Calculated properties

Compound; Space group; Case; Method; Remark; Result
RbGaSbH; P3m1, No. 156; bismuth replacing antimony (Bi_{Sb}), on 1 of 9 sublattice sites; GGA-PBEsol; -; energy of substitution 0.28 eV
Pt₆AuIn; P4/mmm, No. 123; neutral antisite platinum on the indium sublattice (Pt_{In}), 32-atom cell, chemical potentials of the pure elements; PET-OMat-S (machine-learned potential); -; formation energy 1.36 eV
AgIn₂PSe₂(100) surface; I-4m2, No. 119; 8.4 Å slab; r²SCAN+SOC; doubtful: it includes the strain energy of another functional's geometry; surface formation energy 0.50 J m-2
Hf4ZrS4Se6; Cm; sheet, 1 layer; r²SCAN+rVV10+SOC; -; ionisation energy 6.01 eV
AuZnGe(110) surface; F-43m, No. 216; 4.3 Å slab; HSE06; doubtful; D(E) averaged from about 0.2 eV below to about 0.2 eV above EF 0.358 states/eV per atom
Ta4WRu; -; (110) film, about 9 Å thick, with Co for the outermost Ru; HSE06; -; calculated band gap 0.00 eV
LaCO; C2/m, No. 12; phosphorus replacing carbon (P_{C}), on 1 of 8 sublattice sites; GGA-PBEsol; -; energy of substitution 1.03 eV
Ru₃IrCu₂Al₆; P4/mmm, No. 123; neutral aluminum monovacancy (V_{Al}) (next to 6 Al, 4 Cu and 4 Ir), 48-site supercell; r²SCAN; -; "mean radial shift ⟨Δr⟩ of the defect's first neighbours (negative if inward) -0.055 Å; largest atomic shift in the host crystal 0.134 Å"
CeNiSb₂(101) surface; P4/nmm, No. 129; 11.8 Å slab; HSE06; -; D(E) averaged from about 0.2 eV below to about 0.2 eV above EF 0.606 states/eV per atom
Ag₃Rh₃Co₆Al₄; Cm, No. 8; -; GGA-PBEsol; -; "mean interatomic distance between rhodium and its 13 nearest neighbouring atoms 2.701 Å; mean interatomic distance between silver and its 13 nearest neighbouring atoms 2.718 Å"
BaCuBiTe₃; P-1, No. 2; antimony replacing bismuth (Sb_{Bi}), on 1 of 6 sublattice sites; BEEF-vdW; doubtful: it includes the strain energy of another functional's geometry; energy of substitution 0.35 eV
Mg₂TaN₃; -; (100)-oriented film, film thickness ca. 10 Å, Miller–Bravais indices {11-20} in the hexagonal parent, Ca substitution at the outermost Mg positions; vdW-DF; -; ionisation energy 2.62 eV
NiS₂; -; (100)-oriented film, about 9 Å thick, with tellurium in place of the outermost sulfur; LDA; -; WF 4.49 eV
BaMo₂F₈; Immm, No. 71; neutral fluorine monovacancy (V_{F}) (site 1 of 3), 33-site supercell; r²SCAN; not the ground state; "net μ_spin per cell 19 Bohr magnetons; maximum local spin moment 2.058 Bohr magnetons"
Na₂NiO₂; Cmc2₁, No. 36; neutral nickel monovacancy (V_{Ni}), 30-site supercell; BLYP; -; "net μ_spin per cell 2 Bohr magnetons; maximum local spin moment 0.453 Bohr magnetons"
Sr₃Cu₂Sn₄(001) surface; C2/m, No. 12; 9.1 Å slab; r²SCAN; -; calculated band gap 0.00 eV
Al₄CO₄; Cmc2₁, No. 36; lead replacing aluminum (Pb_{Al}) (site 3 of 3), 3.12% Pb substitution; HSE06; -; "calculated largest energy gap near the Fermi level 1.684 eV; calculated energy gap between occupied and unoccupied states 1.682 eV; net μ_spin per cell 1 Bohr magnetons; maximum local spin moment 0.303 Bohr magnetons"
alpha-LiBi; -; -; r²SCAN+SOC; -; "D(E) averaged from about 0.2 eV below to about 0.2 eV above EF 0.309 states/eV per atom; ⟨vF⟩ 11.86 10⁵ m/s"
Zr2PdAu3; P4mm; -; r²SCAN; -; "cell parameter a 3.552 Å; cell parameter along the c axis 8.709 Å"
ScZrIn; -; (100)-oriented film, about 8 Å thick, with thallium in place of the outermost indium; HISS+SOC; -; WF 3.10 eV
Zr₃AlN; Cmcm, No. 63; -; AM05; -; calculated band gap 0.00 eV
BaTeSe₂(001) surface; C2/c, No. 15; 3.6 Å slab; HSE12; doubtful: it includes the strain energy of another functional's geometry; surface formation energy 0.17 J m-2
FeCo₃Ge(001) surface; Cmcm, No. 63; 4.0 Å slab; PBEsol+DMFT; -; "largest paramagnetic-state d-shell local moment at long times 2.686 Bohr magnetons; largest equal-time local magnetic moment of any d shell 2.857 Bohr magnetons"
HfZrCSb(11-20) surface; P-3m1, No. 164; 6.8 Å slab; HSE06; -; D(E) averaged from about 0.2 eV below to about 0.2 eV above EF 0.336 states/eV per atom
Li₆S₂Se(101) surface; I4/mmm, No. 139; 7.9 Å slab; HSE06; -; calculated band gap 4.27 eV
CsLiTiF₆; P312, No. 149; -; GGA-PBEsol; -; "elastic tensor component C13 15.68 GPa; elastic tensor component C33 41.29 GPa; elastic tensor component C44 11.47 GPa; Poisson's ratio νH in the Hill approximation 0.306; isotropic aggregate VP 3.528 km s⁻¹; speed of sound (shear waves, polycrystal) 1.865 km s⁻¹"
SrSbO₂Cl(010) surface; P2₁/m, No. 11; 4.2 Å slab; GGA-PBEsol; -; electron affinity χ 2.85 eV
AgCuAl₆; Fm-3m, No. 225; platinum replacing copper (Pt_{Cu}), on 1 of 4 sublattice sites; WC; doubtful; D(E) averaged from about 0.4 eV below to about 0.4 eV above EF 0.375 states/eV per atom
BeZn₄S₅(11-20) surface; R3m, No. 160; 7.4 Å slab; r²SCAN+D3(BJ)-ATM; -; electron affinity χ 3.20 eV
La₂Zr₂O₅Te₂(101) surface; I4/mmm, No. 139; 4.1 Å slab; r²SCAN; -; calculated band gap 1.02 eV
ZrPdIn₂(110) surface; P4/mmm, No. 123; 9.1 Å slab; r²SCAN+D3(BJ); -; calculated band gap 0.00 eV
Cu₂CrS₄; -; neutral copper monovacancy (V_{Cu}) in a sheet, 28-site supercell; N12-SX; -; maximum local spin moment 0.092 Bohr magnetons